Computed values

According to HSE06-D3(BJ)//r2SCAN+rVV10, tricarbonyl(trimethylenemethane)ruthenium adsorbed on a full inhibitor layer of HCOOH (bound by HCOOH + NH2* → CHO2* + NH3; 4.3 per nm²), less one molecule per cell, on a-Si3N4 slab terminated by NH2 (4.3 nm⁻²) and NH (4.3 nm⁻²) (1.16 nm² periodic slab model) (remark: not checked against measurements; one patch of a glass that a learned potential made; the slab has a lower form) has a molecular adsorption energy (negative if bound) of -0.66 eV.
At the B3LYP-D4/C-PCM level, the intermediate in the aqueous cleavage of the Si-Si bond of SiH2(OH)-SiH2CH3 (a cluster model of carbon-doped silicon) by HF2⁻ (3 further explicit waters, etchant at 1 mol/L, associative path; at this point: adduct) shows a distance between the central Si and the leaving Si of 2.352 angstrom, a Si–F distance to the incoming group of 1.860 angstrom and a ∠(new ligand–central atom–leaving group) of 91 deg.